formula	space group	method	remark	enthalpy of formation [eV atom⁻¹]	lab value
cubic PuRh3 intermetallic	Pm-3m	r²SCAN	doubtful: the reference from which the result counts may be unsound	0.0	formation enthalpy -198 kJ/mol (298 K, Knudsen effusion mass spectrometry)
monoclinic Ca3Au4Ge2 (calcium gold germanide)	C2/m	HSE	doubtful: it includes the strain energy of another functional's geometry	-0.7	-
orthorhombic Ba6Sc3AlO12 (barium scandium aluminum oxide)	Amm2	GGA-PBEsol	-	-3.1	-
rhombohedral ScCu3Ag2 intermetallic	R3m	GGA-PBEsol	-	-0.2	-
trigonal Li3LaAs2 (lithium lanthanum arsenide)	P-3m1	PET-OMat-S (machine-learned potential)	-	-1.0	-
Ti2InN MAX phase	-	optPBE-vdW	doubtful: it includes the strain energy of another functional's geometry	-1.1	-
trigonal LaGaN2 (lanthanum gallium nitride)	P3_121	r²SCAN	-	-1.1	-
NbPtPd4	Cmmm	rev-vdW-DF2	doubtful: it includes the strain energy of another functional's geometry	-0.4	-
Sr2AlGeAs	P21/m	DFT-LDA	doubtful: it includes the strain energy of another functional's geometry	-0.7	-
orthorhombic SnSeCNF	Pnma	r2SCAN+rVV10	-	-0.6	-
cubic Mn2CoAl intermetallic	F-43m	r²SCAN	-	-0.2	-
trigonal LaCuS2 (lanthanum copper sulfide)	P3m1	r2SCAN+rVV10	-	-1.6	-
tetragonal WTi3C4 (tungsten titanium carbide)	I4/mmm	r2SCAN+SOC	doubtful: it includes the strain energy of another functional's geometry	-0.8	-
CoPdSb2	P-3m1	rev-vdW-DF2	doubtful: it includes the strain energy of another functional's geometry	-0.3	-
orthorhombic Rb2Mg2BiAs (rubidium magnesium bismuth arsenide)	Imma	HSE	-	-0.7	-
monoclinic Ba2SrCaS4 (barium strontium calcium sulfide)	P2/m	GGA-PBEsol	-	-2.2	-